{"formula": "Cd5 S3 Se3 Zn1", "sg": "R3, No. 146", "case": "point defect Bi_Se (site 3 of 3), 1 out of 12", "xc": "r²SCAN", "lattice parameter a [angstrom]": 7.245, "cell parameter along the c axis [angstrom]": 20.77, "mean dopant-site bond length (CN = 4) [angstrom]": 2.801, "volumetric strain based on volume per atom [%]": 1.076}
{"formula": "PdSnS", "sg": "Pca21", "xc": "PET-MAD-S 1.6 (machine-learned potential)", "VRH shear modulus G [GPa]": 45.81, "Hill-averaged Young's modulus [GPa]": 119.1, "ν_VRH": 0.300, "polycrystalline longitudinal sound velocity [km/s]": 4.701, "vt (polycrystal) [km/s]": 2.513, "Debye temperature (elastic) [K]": 309.8}